crystal; case; theory; remark; result
amorphous SiO2 with 2.1 OSiMe3/nm² and 2.1 OH/nm²; band of the antisymmetric deformation of CH3 bonded to Si (18 modes per cell), 1.5 nm² supercell; GGA-PBEsol; "not checked against measurements; one small patch, and a learned potential made the glass; rough, from few k-points"; in-plane IR intensity per cell (x + y) 69 km/mol
β-Si3N4(0001) with 6.0 NH2 and 6.0 NH per nm²; "band of the C-H stretch of CH3 bonded to N (the 3rd highest in wavenumber of 4 such; one mode per cell) at the reacting site after the step N-H* + Hf(NEtMe)4 → N-Hf(NEtMe)3* + HNEtMe, 1.5 nm² cell"; GGA-PBEsol; "not checked against measurements; the product may have lower forms"; integrated IR absorption intensity per cell, polarised along the surface normal 36 km/mol
Si(100)-2×1 saturated with one OH and one H per dimer (OH groups aligned on one side of the row); "band of the rock of CH2 bonded to C and N (mixed with the rock of CH3 bonded to C; the lower in wavenumber of 2 such; 3 modes per cell) at the reacting site after the step O-H* + Hf(NEtMe)4 → O-Hf(NEtMe)3* + HNEtMe, 1.2 nm² supercell"; GGA-PBEsol; "not checked against measurements; the product may have lower forms; rough, from few k-points"; in-plane IR intensity per cell (x + y) 4.2 km/mol